Computed values

Ru(tmm)(CO) adsorbed on Ru(10-15), tmm: trimethylenemethane / rev-vdW-DF2 (remark: this method missed its lab check) / formation energy (against Ru(s), CH4(g), H2O(g) and H2(g)) 2.95 eV
Mo(CH3C(CH2)(CH3)N)((CH3)3CN)Cl2 adsorbed on Mo(110) precovered with 6.8 N per nm², supercell area of 1.75 nm² / RPBE//rev-vdW-DF2 (remark: the same calculation in rev-vdW-DF2 missed its lab check on clean surfaces; the surface itself rearranges; the layer rearranges into a higher form than its reference, and a lower one may exist) / formation energy (against Mo(s), CH4(g), NH3(g), HCl(g) and H2(g)) 7.44 eV / change in adsorption energy from the clean surface (positive if weaker) 2.42 eV
F on O's site in amorphous InGaZnO4 (cooled at 3 K/ps), at an O site originally bonded to Zn at 1.99 Å, In at 2.03 Å, In at 2.05 Å, Fermi level at the conduction band minimum, against ½F2 and ½O2 / HISS (remark: a learned potential made the glass; not checked against measurements; one site in one model; the ion has left its site, so it's more like an interstitial near a neutral vacancy) / formation energy (charge -1) 0.16 eV
NH2 on the (111) surface of rhodium precovered with 9.9 oxygen atoms per nm², supercell area of 1.01 nm² / optB88-vdW//rev-vdW-DF2 (remark: the same calculation in rev-vdW-DF2 missed its lab check on clean surfaces; the layer rearranges into a higher form than its reference, and a lower one may exist; the search may have missed a lower arrangement of the layer) / formation energy (against NH3(g) and H2(g)) 0.23 eV / change in adsorption energy from the clean surface (positive if weaker) 0.72 eV